{"compound": "ZrTi₂N₃", "space_group": "P3̄m1", "method": "DFT (PBEsol)", "cell length a [Å]": 3.060, "c-axis lattice parameter [Å]": 7.492, "density [g/cm³]": 6.259, "average nearest-neighbour interatomic distance [Å]": 2.145, "closest atom–atom distance [Å]": 2.125}